Crystal & Symmetry & System & Theory & Remark & Result & measured \\
\hline
RP Ba$_{4}$Ti$_{3}$O$_{10}$ & - & stress-free, space group Fmm2, the ideal Ruddlesden-Popper cell's axes a ≤ b & LDA & this method missed its lab check & lattice parameter a 3.950 Å; lattice parameter b 3.950 Å; unit-cell edge length c 28.808 Å; volume per f.u. 224.77 Å^3 & - \\
Na and Sc co-doped wurtzite ZnO (8.33% and 8.33% of cation sites, respectively) & - & fully relaxed Zn$_{40}$Na$_{4}$Sc$_{4}$O$_{48}$ supercell, one special quasi-random structure & r²SCAN+rVV10 & not checked against measurements & lattice parameter a 3.285 Å; cell parameter c 5.177 Å & - \\
layered hexagonal (held flat) GaN with Ca on 8.33% of the cation sites and Sn on 8.33% of the cation sites & - & stress-free, one quasi-random Ga40Ca4Sn4N48 cell & PBEsol & not checked against measurements & lattice parameter a 3.404 Å; cell parameter c 4.687 Å & - \\
Al_Ti–V_O co-doped RP Sr$_{5}$Ti$_{4}$O$_{13}$ (2 Al_Ti and 1 V_O in 2 formula units) & - & lowest-energy arrangement found, stress-free, space group C2, axes of the ideal Ruddlesden-Popper cell with a ≤ b & r²SCAN+rVV10 & not checked against measurements & lattice parameter a 3.850 Å; lattice parameter b 3.850 Å; unit-cell edge length c 35.939 Å; volume per f.u. 266.36 Å^3; average M–X–M angle between connected octahedra 172.1 ° & - \\
Ca-substituted wurtzite ZnO (25% cation-site substitution) & - & (0001) film, biaxial strain ε = +3%, one quasi-random cation arrangement in a Zn$_{36}$Ca$_{12}$O$_{48}$ cell & r²SCAN+rVV10 & not checked against measurements & lattice parameter a 3.472 Å; cell parameter c 4.972 Å & - \\
perovskite cell of 8 KTaO$_{3}$ units with 2 of its tantalum atoms replaced by niobium & - & solid solution modeled by a single SQS, zero applied stress, Cm space group, a ≤ b ≤ c in pseudocubic notation & PBEsol & not checked against measurements & lattice parameter a 3.988 Å; lattice parameter b 3.988 Å; unit-cell edge length c 3.993 Å; volume per f.u. 63.50 Å^3; average M–X–M angle between connected octahedra 176.9 ° & - \\
rock salt-type Al$_{0.75}$Sc$_{0.25}$N:Ca,Ti (8.33% Ca, 8.33% Ti, relative to all cations) & - & fully relaxed Al$_{28}$Sc$_{12}$Ti$_{4}$Ca$_{4}$N$_{48}$ supercell, one special quasi-random structure & r2SCAN & not checked against measurements & lattice parameter a 4.278 Å & - \\
GaN, layered hexagonal, buckling suppressed by constraint, cation-site dopants Mg (25%) and Ge (25%) & - & fully relaxed Ga$_{24}$Mg$_{12}$Ge$_{12}$N$_{48}$ supercell, one special quasi-random structure & r²SCAN+rVV10 & not checked against measurements & lattice parameter a 3.363 Å; cell parameter c 4.523 Å & - \\
perovskite cell of 8 SrZrO$_{3}$ units with 1 of its strontium atoms replaced by cadmium & - & zero stress, Pm, pseudocubic a ≤ b ≤ c & r²SCAN+rVV10 & not checked against measurements & lattice parameter a 4.075 Å; lattice parameter b 4.088 Å; unit-cell edge length c 4.093 Å; volume per f.u. 68.17 Å^3; average M–X–M angle between connected octahedra 153.7 °; largest deviation of α, β or γ from 90° 0.3 ° & - \\
zinc blende AlN doped with 8.33% Fe on the cation sites & - & fully relaxed Al$_{44}$Fe$_{4}$N$_{48}$ supercell, one special quasi-random structure & r²SCAN+rVV10 & not checked against measurements & lattice parameter a 4.379 Å & - \\
polar orthorhombic (Pca21) HfO$_{2}$ with Sc on 3.12% of the cation sites and V on 3.12% of the cation sites & - & fully relaxed Hf$_{30}$ScVO$_{64}$ supercell, one special quasi-random structure & LDA & not checked against measurements & lattice parameter a 5.184 Å; lattice constant b 4.965 Å; cell parameter c 4.992 Å & - \\
GaN, layered hexagonal, buckling suppressed by constraint, cation-site dopants Sr (16.7%) and Ge (16.7%) & - & fully relaxed Ga$_{32}$Sr$_{8}$Ge$_{8}$N$_{48}$ supercell, one special quasi-random structure & r2SCAN & not checked against measurements & lattice parameter a 3.457 Å; cell parameter c 4.977 Å & - \\
AlN, layered hexagonal, buckling suppressed by constraint, cation-site dopants Mg (8.33%) and Si (8.33%) & - & -3% biaxial strain relative to the wurtzite phase's (0001) plane, one Al$_{40}$Mg$_{4}$Si$_{4}$N$_{48}$ SQS cell & LDA & not checked against measurements & lattice parameter a 3.001 Å; cell parameter c 4.586 Å & - \\
perovskite SrHfO3 with 1 W for Hf and 1 Sr vacancy in 8 formula units & - & lowest arrangement found, stress-free, space group P1, pseudocubic axes a ≤ b ≤ c & LDA & not checked against measurements & lattice parameter a 4.006 Å; lattice parameter b 4.013 Å; unit-cell edge length c 4.031 Å; volume per f.u. 64.82 Å^3; average M–X–M angle between connected octahedra 158.8 °; largest deviation of α, β or γ from 90° 0.2 ° & - \\
TiAl & P4/mmm, No. 123 & L1₀ structure & RPBE & - & lattice parameter a 4.024 Å; cell parameter along the c axis 4.104 Å & - \\
perovskite SrZrO$_{3}$ with 1 Sc_Zr and 1 Nb_Zr substitutions in 8 formula units & - & most stable configuration found, fully relaxed, P-1 symmetry, pseudocubic a ≤ b ≤ c & LDA & not checked against measurements & lattice parameter a 4.031 Å; lattice parameter b 4.038 Å; unit-cell edge length c 4.041 Å; volume per f.u. 65.77 Å^3; average M–X–M angle between connected octahedra 155.2 °; largest deviation of α, β or γ from 90° 0.5 ° & - \\
perovskite BaTiO$_{3}$ with 1 Zn_Ti and 2 Ta_Ti substitutions in 8 formula units & - & minimum-energy configuration among those sampled, fully optimized, Cm symmetry, a ≤ b ≤ c in pseudocubic notation & r²SCAN+rVV10 & not checked against measurements & lattice parameter a 4.028 Å; lattice parameter b 4.041 Å; unit-cell edge length c 4.041 Å; volume per f.u. 65.77 Å^3; average M–X–M angle between connected octahedra 174.6 °; largest deviation of α, β or γ from 90° 0.1 ° & - \\
planar-constrained layered-hexagonal Al$_{0.75}$Sc$_{0.25}$N with charge-balancing vacancies at 2.08% of cation sites and 2.08% of N sites & - & fully relaxed Al$_{35}$Sc$_{12}$N$_{47}$ supercell, one special quasi-random structure & PBEsol & - & lattice parameter a 3.400 Å; cell parameter c 4.255 Å & - \\
(111)-oriented SrTiO$_{3}$/BaZrO$_{3}$ perovskite superlattice & - & period of 1 + 1 cation planes, relaxed to zero stress, I-4, pseudocubic frame with a ≤ b ≤ c & r²SCAN+rVV10 & not checked against measurements; its symmetry isn't settled & lattice parameter a 4.042 Å; lattice parameter b 4.042 Å; unit-cell edge length c 4.061 Å; volume per f.u. 66.33 Å^3; average M–X–M angle between connected octahedra 173.3 ° & - \\
NbC & Fm-3m, No. 225 & - & PBEsol & - & lattice parameter a 4.451 Å & a = 4.47 Å (fcc, 298 K) \\
zb-AlN:Ga,Lu with Ga on 16.7% and Lu on 16.7% of cation sites & - & fully relaxed Al$_{32}$Ga$_{8}$Lu$_{8}$N$_{48}$ supercell, one special quasi-random structure & LDA & not checked against measurements & lattice parameter a 4.474 Å & - \\
polar orthorhombic (Pca21) ZrO2 with Ca on 6.25% of the cation sites and compensating vacancies on 3.12% of the O sites & - & (001) film at +2% biaxial strain, one quasi-random Zr30Ca2O62 cell & r²SCAN+rVV10 & not checked against measurements; the polar phase is strongly distorted & lattice parameter a 5.325 Å; lattice constant b 5.193 Å; cell parameter c 5.075 Å & - \\
GaN, layered hexagonal, buckling suppressed by constraint, cation-site dopants Zn (16.7%) and Si (16.7%) & - & +2% biaxial strain relative to the wurtzite phase's (0001) plane, one Ga$_{32}$Zn$_{8}$Si$_{8}$N$_{48}$ SQS cell & r²SCAN+rVV10 & not checked against measurements & lattice parameter a 3.211 Å; cell parameter c 4.821 Å & - \\
Be and Hf co-doped wurtzite GaN (8.33% and 8.33% of cation sites, respectively) & - & fully relaxed Ga$_{40}$Be$_{4}$Hf$_{4}$N$_{48}$ supercell, one special quasi-random structure & HSE06 & not checked against measurements & lattice parameter a 3.194 Å; cell parameter c 5.149 Å & - \\